Calculated properties

With r2SCAN+rVV10 shifted to the HSE06 gap, we obtain for ordered K0.5Li0.5PbBr3 (space group R3) a direct optical absorption onset E_onset at 1 μm⁻¹ of 3.74 eV, a calculated optical absorption onset relative to Eg of 0.11 eV, a direct optical absorption onset E_onset at 10 μm⁻¹ of 4.04 eV, a 589 nm absorption coefficient due to k-conserving transitions of 0.00 per μm and an ideal PCE at 0.5 μm absorber thickness (direct transitions only) of 0.4 %.

Calculations on C9H12ClN3O3Zn (space group P-1) with r2SCAN + SOC yield a SOC-corrected r2SCAN band gap of 2.47 eV.

Calculations on BaSi7P10 (space group P1) with r2SCAN + SOC yield a valence-band spin-splitting energy of 1 meV and a spin splitting of the conduction band of 0.00 meV.

With DFT-r2SCAN, we obtain for AlMoTi2 (space group Fm-3m) a number of electrons in occupied 3d states per Ti atom of 2.8, an occupied Ti 3d band centre relative to EF of -1.55 eV, a number of electrons in occupied 4d states per Mo atom of 5.5, an occupied Mo 4d band centre relative to EF of -1.71 eV, a number of electrons in occupied 3p states per Al atom of 2.6 and an occupied Al 3p band centre relative to EF of -2.45 eV.

With DFT-HSE06, we obtain for TiBaCsF6 (space group Imma) a calculated Eg of 3.18 eV.

With DFT-r2SCAN, we obtain for HfNbB4 (space group Immm) a σ_abs/V for a small spherical nanoparticle in water at λ = 400–700 nm of 19 μm²/μm³ and a σ_abs/V for a small spherical nanoparticle in water at λ = 700–1350 nm of 4.7 μm²/μm³.

With DFT-r2SCAN, we obtain for Pd8HfSb2 (space group Immm) a dNN(Pd–Sb) of 2.68 Å and a dNN(Hf–Pd) of 2.73 Å.

Calculations on huntite-type gadolinium chromium borate with r2SCAN+U yield a magnitude of the Cr quadrupole coupling constant of 3.27 MHz and a frequency of the uppermost Cr NQR line of 1.76 MHz.

With DFT-r2SCAN, we obtain for Ga13Ag2 (space group R-3m) a spectral reflectance R(λ) at 450 nm of 74 %, a spectral reflectance R(λ) at 550 nm of 74 %, a spectral reflectance R(λ) at 633 nm of 75 % and a spectral reflectance R(λ) at 650 nm of 74 %.

With r2SCAN shifted to the HSE06 gap, we obtain for Bi2Y2O7 (space group Cm) a direct optical absorption onset E_onset at 1 μm⁻¹ of 2.95 eV, a calculated optical absorption onset relative to Eg of 0.19 eV, a direct optical absorption onset E_onset at 10 μm⁻¹ of 3.01 eV, a 589 nm absorption coefficient due to k-conserving transitions of 0.00 per μm and an ideal PCE at 0.5 μm absorber thickness (direct transitions only) of 4.8 %.

Calculations on CrRu3 (space group Pmm2) with DFT-r2SCAN yield a Fermi-level density of states of 0.89 per eV per atom.

Calculations on AgPd2Ca2 (space group C2/c) with DFT-r2SCAN yield an imaginary part of the interband dielectric function at 3 eV of 7.8 and an imaginary part of the interband dielectric function at 5 eV of 4.7.

Calculations on NpBa3N4 (space group Pmn2_1) with r2SCAN shifted to the HSE06 gap yield a real part of the refractive index for E ∥ a at 589 nm of 2.91, an index of refraction for b-polarized light (589 nm) of 2.78 and a real part of the refractive index for E ∥ c at 589 nm of 2.82.

Calculations on In3Mo2V4C3 (space group C2/c) with DFT-r2SCAN yield a mean net atomic charge of V from Bader analysis of 1.20 e, a mean net atomic charge of Mo from Bader analysis of 0.76 e, a mean net atomic charge of In from Bader analysis of -0.39 e and a mean net atomic charge of C from Bader analysis of -1.72 e.

Calculations on KPSe2S (space group Immm) with r2SCAN+rVV10 yield an occupied S 3p band center relative to the valence band maximum of -3.68 eV.

Calculations on HgIBr (space group Cmc21) with r2SCAN+rVV10 shifted to the HSE06 gap yield a direct optical absorption onset E_onset at 1 μm⁻¹ of 3.15 eV, a calculated optical absorption onset relative to Eg of 0.19 eV, a direct optical absorption onset E_onset at 10 μm⁻¹ of 3.62 eV, a 589 nm absorption coefficient due to k-conserving transitions of 0.00 per μm and an ideal PCE at 0.5 μm absorber thickness (direct transitions only) of 3.2 %.